First-principles data

r²SCAN predicts that the (130) surface of CsAlS2 (C2/c) has a surface energy of 0.20 J/m².
r²SCAN predicts that the (111) surface of NbFe2 (Fd-3m) has a surface energy of 2.68 J/m².
r²SCAN predicts that the (110) SrZn12 surface (Fm-3c, cubic) has a surface energy of 1.15 J/m².
r²SCAN predicts that the (101) surface of AgBiF4 (I41/amd) has a surface energy of 0.44 J/m².
r²SCAN gives the (10-11) ZrRuB surface (P-62m, hexagonal) a surface energy of 2.86 J/m².
r²SCAN gives the (100) Hf12Re5Os4Au5 surface (Cmmm, orthorhombic) a surface energy of 1.48 J/m².
r2SCAN+D4 gives the (013) LiSbS2 surface (Pnma, orthorhombic) a surface energy of 0.37 J/m².
r²SCAN gives the (001) surface plane of wollastonite (monocalcium silicate) (P-1, triclinic) a surface energy of 0.78 J/m².
r²SCAN predicts that the (21-30) surface of La3Mg3Ni2Zn (P-62m) (no spin) has a surface energy of 0.94 J/m².
r²SCAN predicts that the (111) Ta2Co2AlGe surface (P-4m2, tetragonal) has a surface energy of 2.29 J/m².
r²SCAN gives the (02-21) IrPtAlSi3 surface (R3m, rhombohedral) a surface energy of 1.46 J/m².
r2SCAN+D4 gives the (101) Sc4Se3SCl4 surface (Pm, monoclinic) a surface energy of 0.28 J/m².
r2SCAN+rVV10 predicts that the (10-1) KTaW2Te3 surface (P2_1/m, monoclinic) has a surface energy of 0.28 J/m².
r2SCAN+rVV10 predicts that the (100) LiCa2IBr2ClF surface (P2_1/m, monoclinic) has a surface energy of 0.23 J/m².
r²SCAN gives the (0001) Ti3CuC2 MAX phase surface a surface energy of 1.40 J/m².
r2SCAN+U+rVV10 gives the (110) Fe2O(NO3)4 surface (C2, monoclinic) a surface energy of 0.18 J/m².
r²SCAN gives the (100) MgIr8Ga7 surface (Pm-3m, cubic) a surface energy of 1.88 J/m².
r²SCAN predicts that the (010) Cd3Sn surface (Pmmn, orthorhombic) (remark: perhaps lowered by a distortion) has a surface energy of 0.31 J/m².
r²SCAN predicts that the (0001) Sc2Os3Al surface (P6_3/mmc, hexagonal) has a surface energy of 1.96 J/m².
r²SCAN gives the (611) Na3PbNb4O12 surface (Im-3, cubic) a surface energy of 1.12 J/m².
r²SCAN predicts that the (011) surface of CaCdHf2O6 (Pmc21) has a surface energy of 1.40 J/m².
r²SCAN predicts that the (101) surface of LiTiSiO4 (Pnma) (remark: may be polar) has a surface energy of 1.18 J/m².
r²SCAN gives the (130) surface of Zr3Ni2Si3 (Cmcm) (no spin) a surface energy of 2.04 J/m².
r2SCAN+rVV10 gives the (112) Bi2B3Br3 surface (I4/mcm, tetragonal) a surface energy of 0.12 J/m².
r²SCAN gives the (0001) ilmenite-type magnesium metastannate surface (R-3, rhombohedral) a surface energy of 1.06 J/m².
r²SCAN gives the (118) CaNd2Os3Si9 surface (I4mm, tetragonal) a surface energy of 1.50 J/m².
r²SCAN gives the (331) YZrRh2 surface (Fm-3m, cubic) a surface energy of 1.40 J/m².
r2SCAN+rVV10 predicts that the (11-23) Li2Ca6NiCu3As6 surface (P-62m, hexagonal) (spin-paired calculation) has a surface energy of 1.15 J/m².
r2SCAN+rVV10 gives the (010) surface of Tl3NbS4 (Fdd2) a surface energy of 0.27 J/m².
r²SCAN predicts that the (112) surface of CaReO4 (I41/a) has a surface energy of 0.68 J/m².
r2SCAN+rVV10 gives the (100) K3BiTe3 surface (P2_13, cubic) a surface energy of 0.28 J/m².
r²SCAN gives the (210) Sm3Os4Ge13 surface (Pm-3n, cubic) a surface energy of 1.18 J/m².